compound & symmetry & system & functional & remark & result & observed \\
\hline
ScGa2PO7 & Cm & - & PBEsol & doubtful: it includes the strain energy of another functional's geometry & formation energy referenced to the R3m phases of Ga$_{3}$PO$_{7}$ and Sc$_{3}$PO$_{7}$ -2.032 meV/atom & - \\
zircon-type LuAsO$_{4}$ & - & - & PBEsol & - & unit-cell edge length a 6.956 Å; c 6.222 Å; ρ 6.925 g/cm3; mean nearest-neighbour distance 1.788 Å; average distance from As to its 4 nearest neighbors 1.697 Å & a = 6.949, c = 6.227 Å (zircon) \\
Hf$_{2}$TiVO$_{8}$ & P-1 & - & PBEsol & - & average distance from Hf to its 6 nearest neighbors 2.066 Å & - \\
HfTiC & Cmmm & - & r2SCAN & - & average DOS within approximately ±0.4 eV of the Fermi level 0.534 states/eV per atom & - \\
Cd$_{6}$Te$_{3}$SSe$_{2}$ & Cm & - & PBE & - & m$_{h}$* (harmonic average over directions) 0.157 m₀; G$_{H}$ 13.96 GPa; E$_{VRH}$ 37.50 GPa; highest phonon frequency at q = 0 for the cell used in the calculation 240.3 cm⁻¹; formation energy referenced to the Cm phases of Cd$_{3}$S$_{2}$Se and Cd$_{3}$Te$_{2}$Se 7.100 meV/atom; Poisson's ratio (Voigt–Reuss–Hill average) 0.344 & - \\
perovskite KZnF$_{3}$ & - & neutral potassium vacancy (VK), 35-atom cell & r2SCAN & - & average outward displacement of the defect's nearest neighbors 0.082 Å; maximum displacement of a host atom from its unrelaxed position 0.091 Å & - \\
RuCuAl$_{4}$ & P4/nmm & - & PBE+rVV10L & doubtful: it includes the strain energy of another functional's geometry & E$_{form}$ -0.22 eV/atom & - \\
Cs2KScH6 & Fm-3m & - & PBE & - & static ε$_{r}$ 10.7 & - \\
2H-WTe$_{2}$ & - & selenium substitutional on tellurium (SeTe), 1 in 16 & PBE & doubtful: it includes the strain energy of another functional's geometry & substitution energy -0.72 eV & - \\
TiPtSi$_{2}$ & Pmn2$_{1}$ & (100) slab, 6.0 Å film & PET-OMat-S (machine-learned potential) & - & surface energy 1.11 J m-2 & - \\
HfZrTiS6 & R3 & sheet, 1 layer & LDA & doubtful: it includes the strain energy of another functional's geometry & E$_{form}$ -1.65 eV/atom & - \\
RbScO$_{2}$ & R-3m & (11-20) slab, 6.4 Å film & LDA & - & ionization potential (IP) 4.10 eV & - \\
Bi$_{3}$SbSeTe$_{5}$ & Cm & - & optB88-vdW & doubtful: the gap is so narrow that the bands may be inverted & electron effective mass m* 0.11 m₀ & - \\
WGe & P2$_{1}$3 & - & revTPSS & - & average DOS within approximately ±0.4 eV of the Fermi level 0.599 states/eV per atom & - \\
bcc K & - & (111) slab, 7.6 Å film & PBE+D2 & doubtful: the k-mesh, or the interpolation on it, may be too coarse & WF 2.19 eV & K (Im-3m): work function = 2.2 eV (value at 0 K) \\
In2SeS & P3m1 & - & vdW-DF-C09 & - & electron effective mass m* 0.09 m₀ & - \\
ordered As$_{2}$SSeBr$_{0.5}$Cl$_{1.5}$ & Pm & - & HSE06@PBE & - & theoretical band gap E$_{g}$ 1.91 eV & - \\
ordered GeS$_{0.25}$Se$_{0.25}$Te$_{0.5}$ & Pm & neutral tellurium antisite on the selenium site (TeSe), under -1.5% of biaxial strain in the (010) plane (on the ordered crystal's own axes), 32-atom cell & PBEsol & - & average outward displacement of the defect's nearest neighbors 0.077 Å; maximum displacement of a host atom from its unrelaxed position 0.147 Å & - \\
ordered In$_{0.375}$Ga$_{0.5}$Al$_{0.125}$Se & P3m1 & mercury substitutional on gallium (HgGa) (site 1 of 4), 25% Hg & r2SCANh & doubtful & total spin moment m$_{s}$ of the cell 0.200 μ_B; maximum spin magnetic moment on a single atom 0.139 μ_B & - \\
hcp Hf & P6$_{3}$/mmc & (0001) slab, 12.6 Å film & PBEsol & doubtful: it includes the strain energy of another functional's geometry & surface energy 1.87 J m-2 & - \\
ordered AlP$_{0.8}$As$_{0.2}$ & R3m & (11-20) slab, 3.9 Å film & LDA & - & theoretical lowest direct band-gap energy E$_{dir}$ 2.191 eV & - \\
IrPt$_{3}$ & P4/mmm & (110) slab, 5.9 Å film & PBE & - & mean nearest-neighbour distance 2.704 Å; slab thickness between the outermost nuclei 3.888 Å; minimum atomic pair distance r$_{min}$ 2.674 Å & - \\
HfPtSe$_{2}$Te$_{2}$ & P3m1 & antimony substitutional on tellurium (SbTe) (next to 3 Pt), 1 in 8 & optB88-vdW & - & average DOS within approximately ±0.4 eV of the Fermi level 0.286 states/eV per atom & - \\
wurtzite GaAs & - & (10-10) slab, 3.4 Å film & PBEsol & - & theoretical lowest direct band-gap energy E$_{dir}$ 2.092 eV & bulk GaAs (F-43m): band gap = 1.4 eV (300 K) \\
LaNbGe3 & P63/mmc & - & r2SCAN & - & average DOS within approximately ±0.4 eV of the Fermi level 0.385 states/eV per atom & - \\
PdAu$_{2}$Cu$_{5}$ & P4/mmm & lithium substitutional on gold (LiAu) (next to 8 Cu and 4 Pd), 1 in 8 & LDA & - & average DOS within approximately ±0.4 eV of the Fermi level 0.283 states/eV per atom & - \\
Li$_{2}$S & Immm & chlorine substitutional on sulfur (ClS), under +3.6% of biaxial strain in the (110) plane, 1 in 16 & PBEsol & doubtful & total spin moment m$_{s}$ of the cell 0.051 μ_B; maximum spin magnetic moment on a single atom 0.000 μ_B & - \\
TiSiC$_{2}$ & P3m1 & aluminum substitutional on silicon (AlSi) (site 1 of 2), 1 in 8 & LDA & doubtful: it includes the strain energy of another functional's geometry & substitution energy 1.53 eV & - \\
Hf2Zr2WC5 & R-3m & N substituting for C (next to 6 Zr), 20% N & r2SCAN & - & average DOS within approximately ±0.4 eV of the Fermi level 0.244 states/eV per atom & - \\
NiFe & Fmmm & neutral nickel antisite on the iron site (NiFe) (next to 6 Fe and 6 Ni), 32-atom cell & r2SCAN & - & average DOS within approximately ±0.4 eV of the Fermi level 0.727 states/eV per atom; degree of spin polarisation around E$_{F}$ -62.91 %; total spin moment m$_{s}$ of the cell 53.44 μ_B; maximum spin magnetic moment on a single atom 2.961 μ_B & - \\
ScTaGa$_{2}$As$_{2}$ & F222 & (110) slab, 4.4 Å film & PBE+rVV10L & doubtful: it includes the strain energy of another functional's geometry & surface energy 0.94 J m-2 & - \\
BaN$_{2}$ & C2/c & carbon substitutional on nitrogen (CN), 1 in 16 & PBEsol & - & average DOS within approximately ±0.4 eV of the Fermi level 0.479 states/eV per atom & - \\